Computed values

- Ti17Sn (Cmme), distant dopant pair: HSE density of states N(E) averaged over approximately EF ± 0.4 eV 0.639 states/eV per atom
- orthorhombic copper germanium selenide (Imm2), P incorporated on the Cu sublattice (PCu), 1-in-10 replacement: HSE12s density of states N(E) averaged over approximately EF ± 0.4 eV 0.031 states/eV per atom